Simulation summary

Q: What does PBEsol give for rhombohedral Li₄NI (space group R3̄m) (on the lattice of Li4NBr) (remark: without LO-TO splitting)?
A: The highest zone-center phonon frequency is 740 cm-1.